{"compound": "Mg4HgZnTe6", "space_group": "P3m1", "method": "GGA-PBEsol", "effective mass of electrons [m₀]": 0.09}
{"compound": "RbKNaTiOF5", "space_group": "Imm2", "method": "r2SCANh", "remark": "doubtful: it includes the strain energy of another functional's geometry", "mixing energy relative to K2NaTiOF5 and Rb2NaTiOF5 in the I4mm structure [meV atom⁻¹]": 1.923}
{"compound": "TlIn3Br4", "space_group": "Cmmm", "method": "GGA-PBEsol", "Debye temperature (elastic) [K]": 114.4}
{"compound": "Pb2Sn2Se3Te", "space_group": "Cm", "method": "r2SCAN+rVV10", "remark": "doubtful: the gap is so narrow that the bands may be inverted", "mh* (harmonic average over directions) [m₀]": 0.111}